Computed values

Task: estimate the r2SCAN+rVV10 result for a free-standing (111) slab of polar orthorhombic (Pca21) Hf0.5Zr0.5O2 with 5 cation layers (spontaneous polarization along c, Hf and Zr on alternating atomic planes, substitutional NH on O sites at 4 per 45 Å² of each surface) (remark: not checked against measurements; includes the effect of the field from its faces' net charge).
Answer: excess stress per surface in the direction of the 7.14 Å cell edge (positive values tensile) 1.38 N/m, excess in-plane normal force per unit width per face perpendicular to the 7.14 Å cell edge (positive in tension) 2.23 N/m and per-face excess shear stress magnitude along the 7.14 Å cell vector 0.12 N/m